Formula, Space group, Case, Theory, Remark, Result
"Al in fcc Cu at the Σ = 11 symmetric tilt boundary, GB plane (332), rotation axis [1-10]", -, 1 solute atom per 1.20 nm², GGA-PBEsol, only its sign in r2SCAN was checked against measurements, "Rice-Wang ΔW_sep per solute, most favorable free-surface site on either side of the fracture (< 0 embrittling) -0.01 eV"
"CH₄ adsorbed on hydroxylated monoclinic HfO₂(-111), with 2.3 terminal OH, 2.3 bridging OH and 2.3 H₂O per nm²", -, "non-dissociative adsorption, θ = 0.76 nm⁻²", r2SCAN+rVV10, not checked against measurements, E_ads (negative for stable adsorption) -0.24 eV
two-atom system of uncharged Fe and Y in free space, -, "lowest state identified, spin-unrestricted SCF", scalar-relativistic r2SCAN, "spin-contaminated, so the true ground state's may differ", number of spin-up minus spin-down electrons with the atoms 1.8 Å apart 1; number of spin-up minus spin-down electrons with the atoms 2 Å apart 1
"NF3 adsorbed on Si(100)-(2×1), with one H on each dimer atom", -, "coverage 0.85 per nm², reacted: split into NF (on Si) and 2 × F (on Si), 2 F-N bonds opened", RPBE-D3//r2SCAN+rVV10, not checked against measurements; other products may be lower, reactive adsorption energy relative to the gas-phase molecule (negative = exothermic) -6.22 eV
ScHBr₂* dissociation to ScBr₂* + H* on the Al₃Sc(111) surface exposing both Al and Sc, -, -, rev-vdW-DF2, this method puts whole depositions too far uphill, "energy change of the surface reaction, each species adsorbed on its own -0.09 eV"
glassy phosphosilicate network of composition Si₃₂P₄O₇₄ with 0.125 P atoms per Si, -, "one He atom, bottleneck of one cell, ring = 9 Si + 1 P + 10 O, d(bottleneck center–nearest atom) = 2.14 Å in the unperturbed host, guest–host d_min = 2.33 Å for He···O", rev-vdW-DF2 on r2SCAN+rVV10 geometries, not checked against measurements; the glass is a bond-switching model, "permeation activation energy EP (maximum along the most favorable pathway through the glass, measured from the free gas) 0.26 eV; energy barrier for diffusion along the easiest path through the glass (highest point minus lowest-energy site) 0.30 eV"
"threefold-coordinated Ge atom with one dangling bond and three Ge neighbours, near the interface between GeO₂ and Ge(001)", -, "1.5 Å into the Ge from interface 2, total charge 0, reaction: Ge-H → bare Ge + H on a nearby anion", r²SCAN, one path at one site in one model; not checked against measurements, forward energy barrier 0.64 eV; energy of the transition state relative to the final state 0.16 eV; EFS − EIS 0.48 eV
diamond-cubic Ge, Fd-3m, "O on Ge's site, in its lowest form at each charge", HSE, -, "V_rel (q = 0) -14.4 Å^3; (dE_f/dε_∥)_min over orientations, (001) biaxial strain, tension positive, q = 0 -3 meV/%; maximum dE_f/dε over defect orientations for biaxial tensile strain in the (001) plane, charge state 0 260 meV/%; dE_f/dε for uniaxial stress ∥ [110] (ε > 0 in tension, q = 0, min. over orientations) -1 meV/%; strain derivative of the defect formation energy for uniaxial stress along [110] (tensile strain positive), charge state 0, maximum over defect orientations 132 meV/%"